At the r2SCAN+D3(BJ)-ATM+SOC level, V_In^{0} (13-fold site) in In2Al (space group #70) (36-atom simulation cell, In-rich chemical potentials) (remark: doubtful: it includes the strain energy of another functional's geometry) shows a defect formation energy of 0.53 eV.
According to N12, V_Al^{0} (site 3 of 3) in GaAl5As6 (space group #3) (24-atom supercell, referenced to the pure elements) (remark: doubtful: it includes the strain energy of another functional's geometry) has a defect formation energy of 3.55 eV.
According to DFT-HSE06, a neutral Ir vacancy in Mg3Y4Ir (space group P4/mmm) (32-atom cell, from the pure elements) (remark: doubtful: it includes the strain energy of another functional's geometry) has a defect formation energy of 2.14 eV.
At the DFT-HSE06 level, V_Y^{0} (next to 4 Bi and 2 S) in Y5Bi4S (space group #87) (30-atom supercell, referenced to the pure elements) (remark: doubtful: it includes the strain energy of another functional's geometry) shows a defect formation energy of 2.32 eV.